Relaxed structures from a DFT study of these cases:
- an O vacancy with added 2 F near the interface of orthorhombic HfO2(100) on amorphous SiO2
- an O vacancy near the interface of orthorhombic HfO2(100) on amorphous SiO2

They can include metastable forms and reference structures, such as a clean host or a free molecule. Learned potentials proposed many of the starting structures, and made any amorphous part.

A periodic cell (F2Hf50O173Si37, charge +1, net moment 1 μB), relaxed in r2SCAN:
262
Lattice="11.2608 0 0 0.0512 11.2991 0 0 0 25.829" pbc="T T T"
O 11.155 10.224 0.019
O 6.697 1.066 0.126
O 2.844 6.011 0.2
O 4.915 7.642 0.222
O 9.266 1.888 0.295
O 0.308 6.742 0.334
O 7.222 8.829 0.264
O 4.848 4.128 0.419
O 2.442 10.912 0.39
Hf 2.409 1.833 0.928
Hf 9.066 4.095 0.928
Hf 1.068 4.93 0.922
Hf 3.537 9.286 1.082
Hf 11.249 8.571 1.163
Hf 6.805 10.679 1.234
Hf 5.881 2.774 1.334
Hf 4.616 5.866 1.274
Hf 10.429 0.601 1.419
Hf 8.194 7.372 1.393
O 8.758 10.684 1.735
O 4.227 1.577 1.773
O 10.856 3.665 1.831
O 6.551 6.168 1.867
O 1.842 8.407 1.894
O 0.955 1.081 2.447
O 7.678 3.305 2.404
O 2.022 3.393 2.416
O 5.33 10.044 2.395
O 9.9 7.888 2.54
O 8.863 5.572 2.564
O 4.151 7.878 2.641
O 6.475 1.004 2.701
O 3.262 5.561 2.686
O 11.004 10.178 2.658
O 0.736 6.077 2.947
O 5.307 3.946 3.042
O 7.487 8.602 2.996
O 3.026 10.652 3.019
O 9.774 1.596 3.115
Hf 4.605 0.503 3.579
Hf 0.274 2.827 3.589
Hf 7.037 5.078 3.62
Hf 2.417 7.28 3.596
Hf 9.243 9.648 3.685
Hf 5.636 8.545 3.942
Hf 7.926 1.794 3.99
Hf 3.428 4.039 4.001
Hf 10.274 6.263 3.99
Hf 1.267 10.823 3.958
O 3.469 1.936 4.444
O 10.305 4.196 4.512
O 5.809 6.479 4.472
O 1.252 8.732 4.499
O 8.054 11.036 4.501
O 0.51 1.276 5.024
O 7.281 3.542 5.048
O 9.533 8.063 5.029
O 5.043 10.305 5.009
O 2.733 5.791 5.115
O 1.67 3.524 5.205
O 8.439 5.788 5.186
O 3.929 8.032 5.233
O 10.671 10.33 5.23
O 6.142 1.287 5.273
O 4.651 4.23 5.717
O 0.157 6.486 5.728
O 6.913 8.776 5.681
O 2.442 11.025 5.715
O 9.121 1.996 5.759
Hf 2.304 1.782 6.245
Hf 4.568 6.303 6.239
Hf 0.071 8.588 6.234
Hf 6.823 10.848 6.235
Hf 9.081 4.052 6.255
Hf 8.089 7.381 6.548
Hf 10.342 0.615 6.576
Hf 5.859 2.858 6.625
Hf 1.362 5.099 6.627
Hf 3.638 9.624 6.575
O 6.407 6.175 7.1
O 1.911 8.489 7.123
O 8.653 10.763 7.107
O 4.122 1.722 7.151
O 10.895 3.931 7.176
O 0.846 1.128 7.614
O 9.86 7.916 7.611
O 5.403 10.186 7.635
O 7.635 3.404 7.71
O 3.154 5.626 7.67
O 8.757 5.639 7.804
O 4.269 7.923 7.829
O 11.026 10.157 7.783
O 6.496 1.159 7.9
O 1.988 3.371 7.894
O 0.774 6.237 8.343
O 7.503 8.479 8.314
O 3.067 10.768 8.323
O 9.751 1.686 8.437
O 5.272 3.933 8.406
Hf 2.509 7.388 8.829
Hf 9.162 9.712 8.806
Hf 4.723 0.629 8.891
Hf 0.196 2.851 8.924
Hf 6.945 5.177 8.88
Hf 10.165 6.358 9.128
Hf 1.233 10.813 9.114
Hf 5.697 8.645 9.233
Hf 7.907 1.891 9.302
Hf 3.439 4.034 9.273
O 5.68 6.551 9.659
O 1.273 8.781 9.68
O 10.3 4.312 9.82
O 8.003 11.143 9.763
O 3.528 1.981 9.856
O 0.609 1.189 10.181
O 2.738 5.805 10.217
O 9.581 8.115 10.179
O 5.103 10.4 10.246
O 10.565 10.364 10.277
O 7.319 3.676 10.413
O 8.401 5.943 10.388
O 3.862 8.147 10.516
O 6.111 1.469 10.567
O 1.624 3.509 10.569
O 6.935 8.88 10.918
O 4.637 4.266 11.038
O 0.032 6.547 10.997
O 2.534 10.917 10.997
O 9.172 2.135 11.146
Hf 0.042 8.614 11.289
Hf 4.484 6.356 11.403
Hf 2.3 1.595 11.456
Hf 9.044 4.259 11.497
Hf 6.703 10.953 11.515
Hf 10.229 0.502 11.723
Hf 1.265 5.219 11.785
Hf 8.219 7.583 11.816
Hf 5.943 3.078 12.102
O 6.393 6.332 12.142
F 1.871 8.183 12.199
Hf 3.542 9.548 12.15
O 8.562 10.869 12.2
F 0.532 10.294 12.323
O 10.867 3.938 12.483
O 0.537 1.513 12.691
O 2.985 5.891 12.761
O 9.827 8.593 12.781
O 3.683 1.236 12.866
O 8.85 5.881 12.979
O 5.202 10.437 13.013
O 6.275 1.277 13.094
O 4.639 7.757 13.11
O 2.006 3.423 13.235
O 7.548 3.859 13.187
Si 0.422 2.927 13.444
Si 6.113 7.223 13.543
O 7.279 8.293 13.484
O 4.679 3.574 13.628
Si 4.916 0.617 13.733
O 0.77 5.877 13.686
O 9.974 11.181 13.722
O 2.733 9.913 13.94
Si 7.889 5.201 14.141
Si 10.051 9.57 14.105
Si 2.234 6.19 14.248
Si 3.265 3.638 14.374
O 6.54 6.042 14.606
O 0.252 9.107 14.616
O 11.124 2.777 14.898
O 2.397 7.569 15.019
Si 1.837 9.089 14.994
O 2.929 5.024 15.135
O 8.97 9.384 15.273
O 4.824 0.77 15.35
O 2.919 2.451 15.426
O 8.744 5.009 15.491
O 0.4 0.335 15.958
Si 11.051 1.798 16.183
Si 4.137 1.903 16.34
O 9.483 1.631 16.532
O 1.858 9.597 16.543
O 5.059 3.238 16.555
O 9.69 7.279 16.575
Si 9.447 5.706 16.792
Si 9.241 8.824 16.759
O 10.804 4.897 17.117
Si 0.629 10.485 17.108
O 7.495 3.114 17.308
O 0.585 2.552 17.369
O 10.499 9.663 17.367
O 7.854 8.985 17.604
O 3.698 1.41 17.823
Si 8.657 2.142 17.821
Si 6.046 3.616 17.785
Si 11.063 3.703 18.192
O 6.104 5.173 18.249
O 8.627 5.554 18.159
O 0.996 11.234 18.493
O 8.003 0.88 18.58
O 9.695 2.997 18.74
O 5.585 2.716 19.043
Si 7.098 8.825 19.044
Si 7.371 5.769 19.118
O 5.469 8.938 19.202
Si 4.262 1.829 19.311
O 0.682 4.199 19.417
O 7.371 7.318 19.535
O 1.189 6.817 19.671
Si 8.418 0.094 19.932
Si 0.336 10.887 19.931
O 10.048 11.234 19.942
O 7.735 9.957 20.012
O 4.701 0.499 20.093
O 0.492 9.302 20.072
O 3.303 2.653 20.347
O 3.031 8.633 20.324
Si 1.152 5.365 20.393
O 7.528 4.944 20.493
Si 1.497 8.157 20.536
Si 4.626 8.691 20.586
O 2.646 5.097 20.915
O 0.976 0.415 21.116
O 8.04 1.017 21.181
O 5.096 4.344 21.179
Si 3.583 3.891 21.394
O 5.112 7.349 21.352
Si 4.676 0.122 21.674
Si 6.578 4.572 21.744
O 0.184 5.438 21.692
O 4.965 9.838 21.679
O 1.076 7.87 22.08
O 3.27 0.469 22.331
Si 7.251 1.623 22.416
O 7.147 3.222 22.392
Si 1.693 0.655 22.524
O 5.797 0.934 22.504
Si 0.44 6.569 22.826
O 6.476 5.743 22.861
Si 5.425 6.977 22.896
O 3.393 3.649 22.994
O 1.389 2.13 23.124
O 1.258 10.872 23.641
O 4.058 6.645 23.677
O 10.332 6.747 23.657
O 6.135 8.201 23.718
O 8.115 1.325 23.763
O 1.582 6.169 23.883
Si 2.521 2.834 24.091
Si 2.788 6.933 24.666
O 3.32 1.725 24.936
Si 7.907 1.892 25.236
Si 10.122 6.418 25.241
O 2.611 8.465 25.156
Si 5.848 8.669 25.218
Si 1.149 11.06 25.223
O 1.879 3.565 25.454
O 10.618 4.759 25.482
O 7.414 3.396 25.589
O 5.18 10.095 25.607
O 0.589 1.229 25.748
O 8.582 5.874 25.795
O 9.628 7.972 25.825

A periodic cell (F2Hf50O173Si37), relaxed in r2SCAN:
262
Lattice="11.2608 0 0 0.0512 11.2991 0 0 0 25.829" pbc="T T T"
O 9.633 7.973 0.009
O 11.158 10.221 0.031
O 6.701 1.071 0.129
O 2.858 6.012 0.175
O 4.918 7.641 0.228
O 9.266 1.897 0.305
O 0.324 6.753 0.334
O 7.223 8.835 0.277
O 4.846 4.133 0.423
O 2.442 10.916 0.395
Hf 2.404 1.835 0.941
Hf 1.079 4.942 0.945
Hf 9.067 4.107 0.952
Hf 3.537 9.294 1.105
Hf 11.247 8.573 1.185
Hf 5.874 2.781 1.348
Hf 4.61 5.867 1.287
Hf 6.802 10.687 1.25
Hf 10.425 0.603 1.435
Hf 8.19 7.375 1.408
O 8.755 10.688 1.744
O 4.223 1.577 1.777
O 10.858 3.675 1.841
O 6.547 6.172 1.874
O 1.843 8.408 1.9
O 7.67 3.308 2.415
O 2.014 3.389 2.421
O 5.323 10.04 2.402
O 0.95 1.08 2.454
O 8.853 5.576 2.576
O 9.893 7.89 2.554
O 6.468 1.005 2.707
O 3.225 5.557 2.671
O 4.145 7.872 2.658
O 10.997 10.18 2.675
O 5.291 3.965 3.039
O 0.721 6.087 2.954
O 7.481 8.602 3.009
O 3.019 10.651 3.024
O 9.768 1.602 3.119
Hf 4.601 0.501 3.598
Hf 0.265 2.828 3.607
Hf 7.026 5.082 3.64
Hf 2.41 7.281 3.616
Hf 9.239 9.646 3.711
Hf 7.919 1.796 4.007
Hf 3.416 4.043 4.012
Hf 10.263 6.264 4.013
Hf 5.632 8.541 3.966
Hf 1.263 10.821 3.979
O 3.459 1.94 4.439
O 10.29 4.198 4.517
O 5.794 6.475 4.483
O 1.245 8.73 4.512
O 8.052 11.037 4.512
O 0.501 1.272 5.026
O 7.266 3.54 5.05
O 9.521 8.061 5.048
O 5.036 10.3 5.014
O 2.724 5.789 5.118
O 1.659 3.524 5.206
O 8.426 5.79 5.205
O 6.132 1.283 5.268
O 3.921 8.029 5.26
O 10.669 10.324 5.251
O 4.639 4.228 5.722
O 0.152 6.489 5.733
O 6.909 8.77 5.694
O 2.442 11.021 5.728
O 9.112 1.994 5.764
Hf 2.295 1.781 6.263
Hf 9.064 4.052 6.281
Hf 4.542 6.301 6.275
Hf 0.062 8.582 6.262
Hf 6.809 10.849 6.256
Hf 10.331 0.615 6.602
Hf 5.834 2.846 6.637
Hf 1.345 5.094 6.65
Hf 8.074 7.377 6.582
Hf 3.627 9.617 6.611
O 4.12 1.694 7.132
O 6.382 6.185 7.119
O 1.893 8.486 7.148
O 8.642 10.75 7.129
O 10.877 3.933 7.176
O 0.846 1.108 7.602
O 9.849 7.907 7.633
O 5.392 10.174 7.627
O 7.608 3.404 7.706
O 3.131 5.621 7.684
O 8.73 5.637 7.825
O 11.011 10.153 7.814
O 6.508 1.13 7.894
O 1.958 3.37 7.891
O 4.245 7.921 7.875
O 0.748 6.225 8.349
O 7.488 8.499 8.345
O 9.751 1.689 8.429
O 5.233 3.904 8.414
O 3.068 10.719 8.376
Hf 9.16 9.702 8.83
Hf 4.729 0.62 8.928
Hf 0.188 2.834 8.949
Hf 6.907 5.165 8.903
Hf 2.48 7.374 8.873
Hf 1.236 10.788 9.146
Hf 10.15 6.349 9.165
Hf 7.889 1.898 9.312
Hf 3.401 3.976 9.315
Hf 5.678 8.648 9.285
O 5.654 6.542 9.697
O 1.232 8.735 9.719
O 3.401 1.908 9.779
O 10.275 4.301 9.831
O 8.171 11.171 9.878
O 0.629 1.184 10.14
O 2.69 5.785 10.242
O 9.539 8.124 10.22
O 5.143 10.402 10.213
O 10.635 10.335 10.317
O 7.26 3.673 10.397
O 8.364 5.927 10.392
O 6.17 1.421 10.516
O 1.598 3.486 10.615
O 3.823 8.123 10.586
O 4.588 4.255 11.039
O 11.263 6.542 10.996
O 6.925 8.883 10.982
O 9.102 2.155 11.134
O 2.346 10.803 11.181
Hf 4.435 6.308 11.435
Hf 11.237 8.641 11.352
Hf 2.261 1.532 11.547
Hf 8.97 4.224 11.509
Hf 6.735 10.962 11.623
Hf 10.025 0.429 11.663
Hf 1.203 5.208 11.807
Hf 8.152 7.506 11.838
Hf 5.827 2.967 12.108
O 4.185 1.669 12.193
O 6.34 6.292 12.172
F 1.728 8.108 12.256
Hf 3.444 9.421 12.297
O 10.824 3.922 12.48
O 8.52 10.931 12.479
O 0.337 1.437 12.644
O 2.942 5.83 12.825
O 9.823 8.139 12.858
O 11.023 10.209 12.881
O 5.01 10.511 12.927
O 8.756 5.766 12.978
O 6.28 1.196 13.135
O 1.955 3.246 13.244
O 7.48 3.752 13.214
O 4.599 7.701 13.172
Si 0.33 2.849 13.405
F 2.899 0.596 13.61
Si 4.692 0.736 13.575
Si 6.072 7.154 13.593
O 7.243 8.217 13.556
O 4.626 3.549 13.737
O 0.726 5.82 13.727
Si 10.289 9.235 13.986
Si 7.808 5.087 14.143
O 2.663 9.563 14.084
Si 2.186 6.07 14.325
Si 3.188 3.532 14.421
O 6.473 5.945 14.633
O 0.259 8.629 14.822
O 11.043 2.718 14.868
O 9.168 9.61 15.091
O 4.805 0.843 15.239
O 2.791 4.87 15.201
Si 1.823 8.807 15.201
O 2.445 7.323 15.281
O 2.84 2.389 15.517
O 8.707 4.958 15.478
O 0.385 0.303 15.945
Si 11.05 1.78 16.181
Si 4.138 1.865 16.322
O 9.475 7.353 16.413
O 9.491 1.589 16.564
O 5.019 3.229 16.556
Si 9.175 8.944 16.591
Si 9.399 5.766 16.71
O 1.787 9.506 16.672
O 10.804 5.023 17.046
Si 0.567 10.471 17.122
O 0.569 2.623 17.316
O 7.48 3.12 17.262
O 7.755 9.146 17.398
O 10.414 9.678 17.363
Si 6.032 3.625 17.742
O 3.765 1.355 17.83
Si 8.662 2.192 17.808
Si 11.059 3.809 18.106
O 8.633 5.582 18.107
O 6.093 5.193 18.171
O 0.915 11.286 18.477
O 8.013 0.97 18.627
O 9.698 3.102 18.674
Si 7.059 8.915 18.874
O 5.6 2.761 19.039
Si 7.347 5.826 19.017
O 5.442 9.034 19.157
Si 4.299 1.842 19.304
O 0.679 4.303 19.338
O 7.333 7.397 19.312
O 1.27 6.883 19.677
Si 8.411 0.113 19.93
O 7.761 9.964 19.883
Si 0.327 10.929 19.941
O 10.041 11.268 20.009
O 4.758 0.542 20.123
O 0.523 9.347 20.064
O 3.319 2.656 20.336
O 7.491 5.077 20.437
Si 1.165 5.417 20.364
O 3.065 8.724 20.395
Si 1.533 8.219 20.56
Si 4.674 8.77 20.585
O 2.635 5.088 20.915
O 0.991 0.452 21.114
O 7.975 0.936 21.224
O 5.09 4.371 21.172
O 5.171 7.415 21.327
Si 3.584 3.893 21.39
Si 4.703 0.173 21.702
Si 6.582 4.628 21.692
O 0.181 5.5 21.652
O 5.063 9.899 21.687
O 1.066 7.922 22.089
O 3.27 0.445 22.335
O 7.208 3.272 22.282
Si 7.239 1.676 22.417
Si 1.699 0.665 22.534
O 5.757 1.051 22.556
O 6.479 5.77 22.84
Si 0.442 6.602 22.817
Si 5.441 7.016 22.878
O 3.402 3.65 22.992
O 1.4 2.141 23.13
O 4.06 6.689 23.637
O 1.248 10.884 23.647
O 10.34 6.753 23.664
O 6.149 8.219 23.73
O 8.109 1.4 23.761
O 1.595 6.191 23.858
Si 2.53 2.845 24.102
Si 2.799 6.95 24.654
O 3.322 1.73 24.943
O 2.622 8.477 25.157
Si 5.85 8.674 25.233
Si 1.146 11.062 25.233
Si 7.905 1.914 25.253
Si 10.132 6.423 25.252
O 1.882 3.574 25.463
O 10.626 4.769 25.499
O 7.409 3.413 25.61
O 5.181 10.1 25.619
O 0.585 1.231 25.755
O 8.588 5.879 25.804

A periodic cell (F2Hf50O173Si37, charge -1, net moment 1 μB), relaxed in r2SCAN:
262
Lattice="11.2608 0 0 0.0512 11.2991 0 0 0 25.829" pbc="T T T"
O 9.637 7.981 0.005
O 11.151 10.23 0.032
O 6.697 1.081 0.126
O 2.861 6.02 0.172
O 4.92 7.644 0.22
O 9.265 1.902 0.278
O 0.331 6.766 0.325
O 7.227 8.846 0.269
O 4.855 4.152 0.409
O 2.439 10.927 0.381
Hf 2.397 1.849 0.943
Hf 9.066 4.116 0.951
Hf 1.081 4.958 0.961
Hf 3.54 9.315 1.111
Hf 11.25 8.582 1.188
Hf 5.871 2.797 1.346
Hf 4.613 5.878 1.296
Hf 6.805 10.698 1.251
Hf 10.417 0.621 1.437
Hf 8.194 7.386 1.409
O 8.754 10.71 1.736
O 4.222 1.595 1.762
O 10.857 3.681 1.833
O 6.552 6.191 1.869
O 1.847 8.419 1.891
O 0.95 1.095 2.443
O 7.669 3.319 2.406
O 2.013 3.403 2.415
O 5.318 10.046 2.382
O 8.857 5.589 2.571
O 4.148 7.88 2.647
O 9.896 7.901 2.553
O 6.459 1.018 2.708
O 3.215 5.568 2.667
O 10.992 10.195 2.665
O 0.719 6.098 2.943
O 5.29 3.996 3.021
O 7.486 8.629 2.989
O 3.017 10.666 2.989
O 9.763 1.622 3.11
Hf 4.593 0.514 3.595
Hf 0.265 2.845 3.614
Hf 7.035 5.098 3.644
Hf 2.418 7.297 3.623
Hf 9.245 9.661 3.718
Hf 7.916 1.811 4.017
Hf 3.42 4.062 4.021
Hf 10.27 6.278 4.023
Hf 5.643 8.552 3.959
Hf 1.261 10.842 3.971
O 3.474 1.969 4.424
O 10.294 4.215 4.513
O 5.805 6.492 4.474
O 1.25 8.751 4.498
O 8.062 11.056 4.504
O 0.499 1.29 5.009
O 7.267 3.561 5.045
O 9.53 8.079 5.046
O 5.047 10.312 4.982
O 2.727 5.806 5.12
O 1.666 3.539 5.206
O 8.435 5.806 5.204
O 3.926 8.038 5.235
O 10.676 10.345 5.244
O 6.146 1.3 5.283
O 4.653 4.256 5.712
O 0.166 6.508 5.726
O 6.926 8.786 5.67
O 2.468 11.055 5.668
O 9.116 2.017 5.759
Hf 2.294 1.796 6.269
Hf 9.066 4.074 6.298
Hf 4.547 6.324 6.281
Hf 0.074 8.608 6.269
Hf 6.817 10.861 6.264
Hf 10.325 0.634 6.616
Hf 8.087 7.399 6.592
Hf 3.635 9.643 6.584
Hf 5.834 2.873 6.654
Hf 1.354 5.115 6.668
O 4.121 1.748 7.127
O 6.389 6.219 7.115
O 1.906 8.519 7.135
O 8.642 10.775 7.138
O 10.888 3.957 7.169
O 0.835 1.14 7.579
O 9.869 7.925 7.632
O 5.394 10.182 7.576
O 7.609 3.428 7.707
O 3.143 5.647 7.692
O 8.738 5.666 7.83
O 11.013 10.168 7.8
O 6.487 1.156 7.923
O 1.977 3.391 7.9
O 4.254 7.944 7.85
O 3.07 10.812 8.246
O 0.761 6.241 8.35
O 7.503 8.519 8.326
O 9.739 1.724 8.432
O 5.238 3.954 8.411
Hf 9.199 9.708 8.844
Hf 4.696 0.648 8.928
Hf 6.906 5.203 8.917
Hf 2.501 7.408 8.891
Hf 0.197 2.864 8.953
Hf 10.169 6.382 9.193
Hf 1.28 10.782 9.16
Hf 7.875 1.927 9.334
Hf 3.412 4.047 9.344
Hf 5.689 8.648 9.265
O 5.633 6.555 9.705
O 1.247 8.735 9.703
O 10.246 4.315 9.822
O 3.508 2.022 9.854
O 8.197 11.207 9.886
O 0.665 1.207 10.104
O 5.262 10.426 10.111
O 9.565 8.152 10.225
O 2.701 5.845 10.281
O 10.649 10.363 10.314
O 7.245 3.706 10.393
O 8.366 5.962 10.402
O 6.138 1.447 10.57
O 1.583 3.544 10.587
O 3.827 8.203 10.603
O 2.625 10.932 10.815
O 6.963 8.882 10.944
O 0.03 6.552 11
O 4.588 4.305 11.076
O 9.068 2.175 11.15
Hf 0.054 8.673 11.418
Hf 2.268 1.505 11.502
Hf 8.964 4.249 11.503
Hf 4.413 6.413 11.487
Hf 6.762 10.921 11.558
Hf 9.99 0.423 11.652
Hf 1.221 5.235 11.832
Hf 8.196 7.548 11.855
Hf 5.789 3.01 12.129
O 6.344 6.373 12.173
F 1.758 8.004 12.397
Hf 3.218 9.564 12.401
O 0.27 1.504 12.548
O 4.132 1.641 12.527
O 10.809 3.974 12.48
O 8.517 10.866 12.465
O 2.957 5.814 12.896
O 9.859 8.167 12.9
O 11.004 10.287 12.946
O 5.027 10.517 12.895
O 8.757 5.797 12.984
F 2.356 0.203 13.13
O 6.446 1.214 13.148
O 1.952 3.254 13.209
O 7.432 3.809 13.2
O 4.579 7.742 13.207
Si 0.323 2.871 13.359
O 7.251 8.29 13.548
Si 4.981 0.689 13.611
Si 6.068 7.237 13.588
O 4.667 3.672 13.752
O 0.717 5.799 13.766
Si 10.297 9.278 14.018
Si 7.779 5.14 14.13
O 2.78 9.515 14.335
Si 3.201 3.52 14.362
Si 2.167 6.03 14.389
O 6.482 6.03 14.638
O 11.08 2.692 14.837
O 0.266 8.685 14.877
O 9.153 9.627 15.116
O 4.82 0.735 15.242
O 2.747 4.788 15.237
Si 1.821 8.765 15.338
O 2.884 2.284 15.38
O 2.358 7.243 15.415
O 8.675 4.959 15.471
O 0.402 0.274 15.966
Si 11.085 1.767 16.15
Si 4.13 1.807 16.281
O 9.447 7.354 16.434
O 9.521 1.589 16.53
O 5.036 3.149 16.521
Si 9.134 8.945 16.596
Si 9.378 5.761 16.696
O 1.717 9.447 16.826
O 10.787 5.022 17.026
Si 0.506 10.462 17.169
O 0.598 2.636 17.277
O 7.489 3.059 17.271
O 7.697 9.139 17.379
O 10.338 9.694 17.41
Si 6.032 3.559 17.72
O 3.719 1.333 17.794
Si 8.7 2.155 17.791
Si 11.072 3.806 18.074
O 6.079 5.127 18.146
O 8.618 5.55 18.098
O 0.734 0.049 18.502
O 8.095 0.905 18.603
O 9.725 3.075 18.656
Si 7.017 8.893 18.853
O 5.579 2.699 19.013
Si 7.321 5.791 18.988
O 5.406 9.031 19.153
Si 4.253 1.815 19.276
O 0.677 4.311 19.314
O 7.274 7.365 19.261
O 1.264 6.886 19.671
Si 8.387 0.071 19.947
O 7.728 9.928 19.874
O 0.548 9.359 20.04
Si 0.286 10.934 19.98
O 4.683 0.512 20.107
O 9.996 11.192 20.179
O 3.294 2.655 20.308
Si 1.161 5.418 20.349
O 7.472 5.069 20.421
O 3.061 8.716 20.422
Si 1.527 8.219 20.558
Si 4.668 8.772 20.595
O 2.633 5.088 20.892
O 0.98 0.474 21.119
O 5.081 4.35 21.148
O 7.87 0.936 21.183
O 5.18 7.421 21.328
Si 3.572 3.885 21.371
O 0.184 5.496 21.645
Si 4.667 0.174 21.696
Si 6.567 4.625 21.68
O 5.064 9.907 21.689
O 1.034 7.929 22.078
O 3.24 0.427 22.344
O 7.201 3.277 22.277
Si 7.195 1.681 22.407
Si 1.675 0.676 22.546
O 5.699 1.088 22.538
O 6.466 5.764 22.828
Si 0.437 6.601 22.813
Si 5.44 7.019 22.881
O 3.389 3.648 22.972
O 1.386 2.155 23.132
O 4.057 6.693 23.631
O 1.214 10.893 23.647
O 8.072 1.391 23.743
O 10.335 6.748 23.659
O 6.155 8.217 23.729
O 1.6 6.202 23.844
Si 2.522 2.858 24.103
Si 2.799 6.96 24.655
O 3.316 1.741 24.934
O 2.624 8.488 25.146
Si 7.897 1.92 25.24
Si 5.851 8.68 25.233
Si 1.135 11.073 25.236
Si 10.135 6.43 25.254
O 1.882 3.59 25.46
O 10.63 4.78 25.501
O 7.41 3.422 25.594
O 5.181 10.107 25.605
O 0.58 1.245 25.749
O 8.589 5.887 25.799
